{"compound": "reaction Mo((CH3)3CN)2(N(CH3)2)2* → Mo((CH3)3CN)2(CH3NCH2)(N(CH3)2)* + H* on Mo(110) precovered with 4.6 H per nm²", "system": "slab cell with a surface area of 1.75 nm²", "method": "harmonic transition-state theory on optB88-vdW//rev-vdW-DF2", "remark": "the same calculation in rev-vdW-DF2 missed its lab check on clean surfaces' barriers; may be too fast, as any rise to the separated fragments isn't counted", "log10 of the rate constant of the forward reaction in s⁻¹ at 200 °C": 9.6, "log10 of the rate constant of the forward reaction in s⁻¹ at 300 °C": 10.2, "log10 of the rate constant of the forward reaction in s⁻¹ at 400 °C": 10.7, "log10 of the reactive sticking probability at 300 °C, assuming no blocking by the layer": 0.0}
{"compound": "SiBrCl3* → SiCl3* + Br* on the Si-terminated TaSi2(10-12) surface", "method": "harmonic transition-state theory on RPBE//rev-vdW-DF2", "remark": "the reactant is unbound in this method, so this means little", "log10 of the rate constant of the forward reaction in s⁻¹ at 200 °C": 5.7, "log10 of the rate constant of the forward reaction in s⁻¹ at 300 °C": 6.9, "log10 of the rate constant of the forward reaction in s⁻¹ at 400 °C": 7.7}
{"compound": "dissociation of adsorbed HCO into adsorbed CH and an adsorbed O atom on Si-terminated MnP-type RhSi(011) (axes b < a < c)", "method": "harmonic transition-state theory on rev-vdW-DF2", "remark": "this method missed its lab check on barriers", "log10 of the rate constant of the forward reaction in s⁻¹ at 200 °C": 0.6, "log10 of the rate constant of the forward reaction in s⁻¹ at 300 °C": 2.8, "log10 of the rate constant of the forward reaction in s⁻¹ at 400 °C": 4.4, "log₁₀(k_−1/s⁻¹), reverse step, per site with θ = 1 for each reacting adsorbate, T = 300 °C": 8.2}
{"compound": "the reaction MoOI4* → MoI4* + O* on Si-terminated Mo3Si(110)", "method": "harmonic transition-state theory on RPBE//rev-vdW-DF2", "log10 of the rate constant of the forward reaction in s⁻¹ at 200 °C": 7.3, "log10 of the rate constant of the forward reaction in s⁻¹ at 300 °C": 8.3, "log10 of the rate constant of the forward reaction in s⁻¹ at 400 °C": 9.0, "log₁₀(k_−1/s⁻¹), reverse step, per site with θ = 1 for each reacting adsorbate, T = 300 °C": 5.4, "log10 γ at 300 °C, γ = reaction probability per gas-surface collision": 0.0}
{"compound": "reaction Al(dmap)(CH3)2* → Al(CH3)2* + dmap* on Al-terminated θ-CuAl2(001)", "system": "dmap: 1-dimethylamino-2-propoxide", "method": "harmonic transition-state theory on optB88-vdW//rev-vdW-DF2", "remark": "the same calculation in rev-vdW-DF2 missed its lab check on barriers", "log10 of the rate constant of the forward reaction in s⁻¹ at 200 °C": 1.6, "log10 of the rate constant of the forward reaction in s⁻¹ at 300 °C": 3.5, "log10 of the rate constant of the forward reaction in s⁻¹ at 400 °C": 4.8, "log₁₀(k_−1/s⁻¹), reverse step, per site with θ = 1 for each reacting adsorbate, T = 300 °C": 6.5, "log10 γ at 300 °C, γ = reaction probability per gas-surface collision": -0.4}
{"compound": "WCl5* + SiCl3* → WCl4* + SiCl4* step on the (112) surface of tetragonal WSi2 with Si termination", "method": "harmonic transition-state theory on rev-vdW-DF2", "remark": "this method missed its lab check on barriers; the saddle is mainly another motion than the bond's breaking; a reactant or product has no intact minimum; further bonds break past the saddle", "log10 of the forward rate coefficient in s⁻¹ per surface site at 200 °C, for unit coverages of the reactants": 0.0, "log10 of the forward rate coefficient in s⁻¹ per surface site at 300 °C, for unit coverages of the reactants": 1.9, "log10 of the forward rate coefficient in s⁻¹ per surface site at 400 °C, for unit coverages of the reactants": 3.3}
{"compound": "CH2OH* dissociation to CHOH* + H* on O/Ru(0001) with 3.9 O atoms/nm²", "system": "slab cell with a surface area of 1.02 nm²", "method": "harmonic transition-state theory on RPBE//rev-vdW-DF2", "log10 of the rate constant of the forward reaction in s⁻¹ at 200 °C": 9.2, "log10 of the rate constant of the forward reaction in s⁻¹ at 300 °C": 9.9, "log10 of the rate constant of the forward reaction in s⁻¹ at 400 °C": 10.3, "log₁₀(k_−1/s⁻¹), reverse step, per site with θ = 1 for each reacting adsorbate, T = 300 °C": 7.9}
{"compound": "surface reaction SiCl3CH3* → SiCl2CH3* + Cl* on the Si-terminated IrSi(011) surface (axes b < a < c)", "method": "harmonic transition-state theory on rev-vdW-DF2", "remark": "this method missed its lab check on barriers; further bonds break past the saddle", "log10 of the rate constant of the forward reaction in s⁻¹ at 200 °C": 3.8, "log10 of the rate constant of the forward reaction in s⁻¹ at 300 °C": 5.2, "log10 of the rate constant of the forward reaction in s⁻¹ at 400 °C": 6.2, "log₁₀(k_−1/s⁻¹), reverse step, per site with θ = 1 for each reacting adsorbate, T = 300 °C": -8.1, "log10 γ at 300 °C, γ = reaction probability per gas-surface collision": -7.0}